HSE06 predicts that Mg2AlBiO6 (R3) (-0.8% biaxial strain in the (0001) plane) has a mean electron effective mass of 0.44 electron masses.